Calculated properties

We ran GGA-PBEsol on the (001) facet of rhodium germanide (space group Pnma) (9.7 Å slab) and found that its density of electronic states g(E) within roughly 0.2 eV on either side of the Fermi level is 0.531 states/eV per atom.
When the (001) facet of In₂IrLa (space group Cmcm) (16.3 Å slab) is calculated with r2SCAN-L, the density of electronic states g(E) within roughly 0.2 eV on either side of the Fermi level is 0.581 states/eV per atom.
We ran GGA-PBEsol on the (110) facet of NbFr₂Br₆ (space group Fm-3m) (3.8 Å slab) and found that its density of electronic states g(E) within roughly 0.2 eV on either side of the Fermi level is 1.624 states/eV per atom.
We ran GGA-PBEsol on Ga₄NiPd₂Ca (space group R-3m) and found that its density of electronic states g(E) within roughly 0.2 eV on either side of the Fermi level is 0.362 states/eV per atom.
We ran GGA-PBEsol on a (10-10)-oriented slab of InAuZr (thickness t ≈ 12 Å (ordered-cell indices), Cu substitution at the outermost Au sites) and found that its density of electronic states g(E) within roughly 0.2 eV on either side of the Fermi level is 0.652 states/eV per atom, its spin polarization P close to the Fermi level is 0.00 % and its largest local magnetic moment (spin contribution) is 0.433 μ_B.
When the (110) facet of Ir₂WTi₃ (space group P4/mmm) (8.8 Å slab) is calculated with rev-vdW-DF2, the density of electronic states g(E) within roughly 0.2 eV on either side of the Fermi level is 0.903 states/eV per atom.
When the (100) surface of Cu3Sn (space group I4/mmm) (5.7 Å film) is calculated with GGA-PBEsol (remark: doubtful), the density of electronic states g(E) within roughly 0.2 eV on either side of the Fermi level is 0.445 states/eV per atom.
We ran rev-vdW-DF2 on the (001) facet of SnAg₂Pd₃ (space group P2/m) (13.9 Å slab) and found that its density of electronic states g(E) within roughly 0.2 eV on either side of the Fermi level is 0.376 states/eV per atom.
We ran r²SCAN on a (10-10)-oriented slab of Cr₂Ti (≈8-Å-thick layer) and found that its density of electronic states g(E) within roughly 0.2 eV on either side of the Fermi level is 1.056 states/eV per atom.
We ran DFT-LDA on the (100) facet of NiCaSi₃ (space group I4mm) (8.1 Å slab) and found that its density of electronic states g(E) within roughly 0.2 eV on either side of the Fermi level is 0.428 states/eV per atom.
We ran HLE17 on a (001) film of ScIrAl2 (about 14 Å thick (on the ordered crystal's own axes), with Ga for the outermost Al) and found that its density of electronic states g(E) within roughly 0.2 eV on either side of the Fermi level is 0.597 states/eV per atom.
When the (11-20) facet of tin carbide (space group R-3m) (7.1 Å slab) is calculated with GGA-PBEsol, the density of electronic states g(E) within roughly 0.2 eV on either side of the Fermi level is 0.163 states/eV per atom.
We ran HISS on the (11-20) facet of PdTi₂N (space group R-3m) (4.4 Å slab) and found that its density of electronic states g(E) within roughly 0.2 eV on either side of the Fermi level is 0.474 states/eV per atom.
When the (001) surface of TaV5W6 (space group Immm) (13.0 Å film) is calculated with r²SCAN, the density of electronic states g(E) within roughly 0.2 eV on either side of the Fermi level is 0.862 states/eV per atom.
We ran GGA-PBEsol on the (110) surface of Y2CoAg (space group P4/mmm) (9.5 Å film) (remark: doubtful) and found that its density of electronic states g(E) within roughly 0.2 eV on either side of the Fermi level is 0.714 states/eV per atom.
When the (10-10) surface of Ca3AuSn3Ge2 (space group P-62m) (19.6 Å film) is calculated with GGA-PBEsol, the density of electronic states g(E) within roughly 0.2 eV on either side of the Fermi level is 0.388 states/eV per atom.
We ran BEEF-vdW on the (001) surface of WV2O6 (space group P42/mnm) (17.2 Å film) and found that its density of electronic states g(E) within roughly 0.2 eV on either side of the Fermi level is 0.553 states/eV per atom and its largest local magnetic moment (spin contribution) is 1.596 μ_B.
We ran r²SCAN on the (110) surface of CaSc4Ga5 (space group P4/mmm) (7.1 Å film) (remark: doubtful) and found that its density of electronic states g(E) within roughly 0.2 eV on either side of the Fermi level is 0.763 states/eV per atom.
We ran GGA-PBEsol on the (10-11) facet of PdPt₂Sr₆ (space group P-31m) (14.1 Å slab) and found that its density of electronic states g(E) within roughly 0.2 eV on either side of the Fermi level is 0.567 states/eV per atom.
When the (110) surface of YAuAgAl (space group F-43m) (7.1 Å film) is calculated with optB88-vdW, the density of electronic states g(E) within roughly 0.2 eV on either side of the Fermi level is 0.728 states/eV per atom.
We ran HSE on the (100) facet of MoZrHf (space group I4mm) (5.0 Å slab) and found that its density of electronic states g(E) within roughly 0.2 eV on either side of the Fermi level is 0.965 states/eV per atom.
When Heusler Rh2CuSn (space group Fm-3m) is calculated with DFT-LDA, the density of electronic states g(E) within roughly 0.2 eV on either side of the Fermi level is 0.391 states/eV per atom and the mean carrier speed at the Fermi energy is 5.198 10⁵ m/s.
We ran r²SCAN on the (10-10) facet of Cu₂Si (space group P-62m) (21.9 Å slab) and found that its density of electronic states g(E) within roughly 0.2 eV on either side of the Fermi level is 0.253 states/eV per atom.
When the (100) facet of LaTeSe₂O (space group P4/nmm) (4.1 Å slab) is calculated with BEEF-vdW, the density of electronic states g(E) within roughly 0.2 eV on either side of the Fermi level is 0.276 states/eV per atom.
We ran r2SCAN+D4 on a 2D sheet of gold difluoride (space group Cmce) (2-layer slab) (remark: doubtful: the k-mesh, or the interpolation on it, may be too coarse) and found that its density of electronic states g(E) within roughly 0.2 eV on either side of the Fermi level is 0.355 states/eV per atom.
We ran r²SCAN on Cu₂Ca₂PAs (space group P-6m2) and found that its density of electronic states g(E) within roughly 0.2 eV on either side of the Fermi level is 0.085 states/eV per atom.
We ran HSE on ordered Ba₁.₅Ca₀.₅Mg (space group P4/mmm) and found that its density of electronic states g(E) within roughly 0.2 eV on either side of the Fermi level is 0.911 states/eV per atom.
When the (110) facet of ordered SrMg₀.₅Zn₀.₅ (space group P4/mmm) (11.0 Å slab) is calculated with rMS-RPBEl (remark: doubtful), the density of electronic states g(E) within roughly 0.2 eV on either side of the Fermi level is 0.972 states/eV per atom.
When the (101) facet of AlRh₅Ti₄ (space group P4/mmm) (5.7 Å slab) is calculated with GGA-PBEsol, the density of electronic states g(E) within roughly 0.2 eV on either side of the Fermi level is 0.954 states/eV per atom.
We ran HISS on the (010) facet of CuSc₃ (space group Immm) (7.1 Å slab) and found that its density of electronic states g(E) within roughly 0.2 eV on either side of the Fermi level is 0.804 states/eV per atom.
We ran WC on the (110) facet of AgPt₂Mo (space group P4/mmm) (3.9 Å slab) (remark: doubtful) and found that its density of electronic states g(E) within roughly 0.2 eV on either side of the Fermi level is 1.032 states/eV per atom.
We ran r2SCAN+SOC on the (010) facet of Zn₆Ca₅Sr (space group Cmmm) (7.8 Å slab) and found that its density of electronic states g(E) within roughly 0.2 eV on either side of the Fermi level is 0.806 states/eV per atom.